DFT results

When those unreacted O-H bonds that were held in place (2 per cell) around the step O-H* + HfCl4 → O-HfCl3* + HCl on hydroxylated α-Al2O3(1-102), with 4.1 terminal OH and 4.1 bridging OH per nm² (1.2 nm² cell) is calculated with finite-field PBEsol (remark: not checked against measurements; each bond is taken as a local mode), the summed IR stretch intensity (before the step, E ⊥ surface) is 194 km/mol.